DFT results

Within r²SCAN-D4//ωB97X-D3(BJ), dissociative electron attachment to gas-phase ScHCl$_2$ yielding ScHCl⁻ + Cl (remark: not checked against measurements) is found to have an E$_{th}$ (thermochemical, 0 K) of 4.18 eV.

Within B2GP-PLYP-D3(BJ)//ωB97X-D3(BJ), the gas-phase dissociative ionization e⁻ + Cu(acac)(NH3) → Cu(acac) + NH3⁺ + 2 e⁻ (acac: acetylacetonato) (remark: not checked against measurements) is found to have an E$_{th}$ (thermochemical, 0 K) of 11.28 eV.

Within r²SCAN-D4//ωB97X-D3(BJ), the gas-phase dissociative ionization e⁻ + VS2 → VS + S⁺ + 2 e⁻ (remark: not checked against measurements) is found to have an E$_{th}$ (thermochemical, 0 K) of 14.66 eV.

Within PBE0-D3(BJ)//ωB97X-D3(BJ), the gas-phase ion-pair formation e⁻ + TiCpH3 → TiH3⁺ (rearranged) + Cp⁻ + e⁻ (remark: not checked against measurements) is found to have an E$_{th}$ (thermochemical, 0 K) of 9.18 eV.

the gas-phase dissociative electron attachment e⁻ + Ir(MeCp)(CO)2 → Ir(CO)2⁻ + MeCp was studied in ωB97M-V//ωB97X-D3(BJ) (remark: not checked against measurements; far from the other functionals), where its E$_{th}$ (thermochemical, 0 K) equals 2.37 eV.

the gas-phase dissociative electron attachment e⁻ + MgFCl → MgF + Cl⁻ was studied in PBE0-D3(BJ)//ωB97X-D3(BJ) (remark: not checked against measurements), where its E$_{th}$ (thermochemical, 0 K) equals 1.08 eV.

Within CCSD(T)//ωB97X-D3(BJ), the gas-phase dissociative electron attachment e⁻ + GeMeBr2 → GeMeBr + Br⁻ (remark: not checked against measurements) is found to have an E$_{th}$ (thermochemical, 0 K) of -1.27 eV.

the gas-phase ion-pair formation e⁻ + BCl3(PMe3) → BCl2(PMe3)⁺ + Cl⁻ + e⁻ was studied in r²SCAN-D4//ωB97X-D3(BJ) (remark: not checked against measurements), where its E$_{th}$ (thermochemical, 0 K) equals 6.40 eV.